First-principles data

PbCd3S4 [Pm, monoclinic], +0.75% biaxial strain in the (001) plane; DFT (PBEsol); hole effective mass (harmonic mean over directions) 0.841 m_0; E_strain 0.508 meV/atom; average in-plane stress (tensile positive) 0.476 GPa
Rb2PdH6 [Fm-3m, cubic], +1% biaxial strain in the (001) plane; MGGAC (remark: doubtful); hole effective mass (harmonic mean over directions) 4.569 m_0
TiSn3SSe7 [P3m1]; r2SCAN+D3(BJ); hole effective mass (harmonic mean over directions) 0.191 m_0
Ba5Hf4O13 [I4/mmm]; r2SCAN meta-GGA (remark: doubtful); hole effective mass (harmonic mean over directions) 1.499 m_0